Calculated properties

WPt3 [P4/mmm]
functional: DFT-LDA
DOS within ~0.2 eV of EF: 0.748 states/eV per atom
mean Fermi speed: 5.357 10⁵ m/s

BaScB2O6 [R-3], +2% uniaxial strain along [1-100], other dimensions held
functional: DFT-LDA
remark: doubtful: the cell may not be fully relaxed
DOS within ~0.2 eV of EF: 0.516 states/eV per atom

VPd3 [Pm-3m], -0.5% biaxial strain in the (001) plane
functional: PBEsol+SOC
DOS within ~0.2 eV of EF: 1.198 states/eV per atom
largest local magnetic moment (spin contribution): 1.336 μ_B
maximum absolute local orbital moment: 0.025 μ_B

Bi2RuTiO6 [C2/m], under an applied pressure of 12 GPa
functional: r2SCAN meta-GGA
DOS within ~0.2 eV of EF: 0.298 states/eV per atom

UNiGa5 [P4/mmm]
functional: DFT (PBEsol)
remark: not the ground state
DOS within ~0.2 eV of EF: 0.969 states/eV per atom
spin polarization near the Fermi level: 45.27 %

Hf4Si2CP [P-3m1]
functional: optB88-vdW
DOS within ~0.2 eV of EF: 0.558 states/eV per atom

TiAuNiGa [F-43m]
functional: LDA (VWN)
DOS within ~0.2 eV of EF: 0.625 states/eV per atom
mean Fermi speed: 3.867 10⁵ m/s

ReIr3 [P63/mmc]
functional: r2SCAN meta-GGA
remark: doubtful
DOS within ~0.2 eV of EF: 0.760 states/eV per atom

Hf2NbSe2Te4 [P3m1], +4.5% biaxial (0001) strain at constant perpendicular cell length
functional: DFT-LDA
DOS within ~0.2 eV of EF: 0.409 states/eV per atom

ZrCo2P2 [P-3m1]
functional: MGGAC
remark: doubtful: the average over energy may be far from the value at the Fermi level itself, and can even change the other way
DOS within ~0.2 eV of EF: 0.815 states/eV per atom

Zr2GeC MAX phase [P6_3/mmc]
functional: WC
DOS within ~0.2 eV of EF: 0.369 states/eV per atom

Pt2Sn3 [P63/mmc]
functional: DFT-LDA
DOS within ~0.2 eV of EF: 0.351 states/eV per atom